At the HSE06 hybrid DFT level, nitrogen interstitial close to the SiO2/Si3N4 interface (site in a-SiO2 at 1.2 Å from interface no. 1, bound to 1 N in the +3 state and to 3 Si in the -3 state) (remark: one site in one model; its rebonding leaves an atom further out short of a bond; the defect moves or rebonds away from this site; not converged with the cell's size; its depth differs with its charge; this method missed its lab check) shows a U_eff = E(q+1) + E(q−1) − 2E(q) at q = +2 of 1.24 eV and a U_eff = E(q+1) + E(q−1) − 2E(q) at q = +1 of 0.36 eV. At the r2SCAN meta-GGA level, interstitial H near the Al2O3–GaAs(001) interface (As-terminated GaAs) (defect 1.0 Å deep in GaAs from its bottom As-terminated (001) face (interface 2, with Al2O3), +1 state bonded to 1 As, -1 state to 1 As) (remark: one site in one model; the same calculation in HSE06 missed its lab check) shows a U_eff = E(q+1) + E(q−1) − 2E(q) at q = 0 of -0.33 eV. According to HISS, a Si vacancy near the interface of SiO2 on Si0.5Ge0.5(001) strained to Si (0.9 Å into the Si0.5Ge0.5 from interface 1, at a site bonded to 1 Ge + 2 O + 1 Si) (remark: one site in one model; the defect moves or rebonds away from this site; not converged with the cell's size; the same calculation in HSE06 missed its lab check) has a U_eff = E(q+1) + E(q−1) − 2E(q) at q = -1 of 1.43 eV. At the HISS level, N_O defect near the interface between amorphous SiO2 and the amorphous InGaZnO4 beneath it (mixed In/Si/Zn coordination (1/1/1), 0.3 Å inside a-SiO2 from interface 1) (remark: one site in one model; includes a wider rearrangement of the stack; not converged with the cell's size; the same calculation in HSE06 missed its lab check) shows a U_eff = E(q+1) + E(q−1) − 2E(q) at q = +2 of -1.11 eV, a U_eff = E(q+1) + E(q−1) − 2E(q) at q = +1 of 0.92 eV and a U_eff = E(q+1) + E(q−1) − 2E(q) at q = 0 of 0.15 eV. According to HISS, interstitial C near the interface of SiO2 on the polar faces of 4H-SiC (model 3) (1.9 Å into the 4H-SiC from interface 1, the Si face, (0001), of 4H-SiC against SiO2, bonded to 1 C + 2 Si at charge +2, bonded to 4 Si at charge -2) (remark: one site in one model; the defect moves or rebonds away from this site; its depth differs with its charge; the same calculation in HSE06 missed its lab check) has a U_eff = E(q+1) + E(q−1) − 2E(q) at q = +1 of 0.75 eV, a U_eff = E(q+1) + E(q−1) − 2E(q) at q = 0 of 0.86 eV and a U_eff = E(q+1) + E(q−1) − 2E(q) at q = -1 of 1.07 eV. At the HISS level, an H interstitial defect near the Al2SiO5–GaN(0001) interface (a-Al2SiO5/GaN(000-1) (N face) interface 2, 2.8 Å into the a-Al2SiO5, 1 O bonded at q = +1, 1 Al bonded at q = -1) (remark: one site in one model; its depth differs with its charge; the same calculation in HSE06 missed its lab check) shows a U_eff = E(q+1) + E(q−1) − 2E(q) at q = 0 of -4.11 eV. At the TASK level, an O interstitial defect near the Al2O3–Al0.25Ga0.75N(0001) interface (5.9 Å into the Al0.25Ga0.75N from interface 1, the Ga face, (0001), of Al0.25Ga0.75N against Al2O3, bonded to 1 Al + 3 Ga at charge +2, bonded to 1 Al + 2 Ga at charge -2) (remark: one site in one model; includes a wider rearrangement of the stack; the defect moves or rebonds away from this site; the same calculation in HSE06 missed its lab check) shows a U_eff = E(q+1) + E(q−1) − 2E(q) at q = +1 of -0.12 eV and a U_eff = E(q+1) + E(q−1) − 2E(q) at q = 0 of 1.88 eV. According to r2SCAN meta-GGA, H_i near the a-ZrO2/a-Al2O3 interface (site in a-Al2O3 at 4.7 Å from interface no. 2, bound to 1 O in the +1 state and to 2 Al in the -1 state) (remark: one site in one model; its depth differs with its charge; the same calculation in HSE06 missed its lab check) has a U_eff = E(q+1) + E(q−1) − 2E(q) at q = 0 of -2.92 eV. At the r2SCAN+rVV10 level, an O vacancy near the interface of amorphous Al2O3 on one-layer MoS2 (1.5 Å deep in the a-Al2O3 layer measured from interface 1, bonded to 3 Al) (remark: one site in one model; includes a wider rearrangement of the stack; not converged with the cell's size; a charge may be bound only by the small cell; a lower structure may be missing; the same calculation in HSE06 missed its lab check) shows a U_eff = E(q+1) + E(q−1) − 2E(q) at q = +1 of -1.23 eV. According to TASK, O_i near the a-Al2O3/a-In3GaZn2O8 interface (in the amorphous In3GaZn2O8 layer, 2.8 Å away from interface 1, +2 state bound to 1 In + 1 O + 1 Zn, -2 state to 1 Al + 2 In + 1 Zn) (remark: one site in one model; not converged with the cell's size; the same calculation in HSE06 missed its lab check) has a U_eff = E(q+1) + E(q−1) − 2E(q) at q = +1 of 1.80 eV. At the HSE06 hybrid DFT level, an As vacancy near the interface of Al2O3 on an As-terminated In0.5Ga0.5As(001) surface (distance into In0.5Ga0.5As from interface 1 of 3.8 Å, interface 1 being the upper (001) face of In0.5Ga0.5As with As termination, against Al2O3, neighbours 2 Ga + 2 In) (remark: one site in one model; includes a wider rearrangement of the stack; this method missed its lab check) shows a U_eff = E(q+1) + E(q−1) − 2E(q) at q = +2 of -0.83 eV and a U_eff = E(q+1) + E(q−1) − 2E(q) at q = +1 of 1.28 eV. At the TASK level, near-interfacial oxygen vacancy in the GeO2/Ge(001) system (2.7 Å deep in the a-GeO2 layer measured from interface 1, bonded to 2 Ge) (remark: one site in one model; includes a wider rearrangement of the stack; the carrier is trapped on other atoms nearby; its rebonding leaves an atom further out short of a bond; not converged with the cell's size; a charge may be bound only by the small cell; the same calculation in HSE06 missed its lab check) shows a U_eff = E(q+1) + E(q−1) − 2E(q) at q = -1 of -0.70 eV. At the r2SCAN meta-GGA level, interstitial titanium near the Si(001)/SiO2 interface (model 2) (1.0 Å into the Si from interface 1, bonded to 3 O + 1 Si at charge +2, bonded to 3 O + 1 Si at charge -1) (remark: one site in one model; not converged with the cell's size) shows a U_eff = E(q+1) + E(q−1) − 2E(q) at q = +1 of 1.26 eV. According to HISS, an O vacancy near the interface of amorphous HfO2 on one-layer WS2 (6.1 Å deep in the a-HfO2 layer measured from interface 2, bonded to 3 Hf) (remark: one site in one model; a nearby site is lower; a lower state of another sort isn't counted; not converged with the cell's size; a lower structure may be missing; the same calculation in HSE06 missed its lab check) has a U_eff = E(q+1) + E(q−1) − 2E(q) at q = +1 of -0.51 eV. According to HISS, an O vacancy near the interface of SiO2 on the polar faces of Al0.25Ga0.75N (interface 2 between Al0.25Ga0.75N (N face, (000-1)) and amorphous SiO2, 4.1 Å into the SiO2, 2 Si nearest neighbours) (remark: one site in one model; the same calculation in HSE06 missed its lab check) has a U_eff = E(q+1) + E(q−1) − 2E(q) at q = +1 of -0.22 eV. According to HISS, an In dangling bond with two P and one O back bonds near the interface between HfO2 and In-terminated InP(001) (in the InP layer, 1.0 Å from its lower cation-terminated (001) boundary with HfO2 (interface 2)) (remark: one site in one model; the carrier is trapped on other atoms nearby; a charge may be bound only by the small cell; the same calculation in HSE06 failed its lab check on Si and SiC) has a U_eff = E(q+1) + E(q−1) − 2E(q) at q = 0 of -0.32 eV.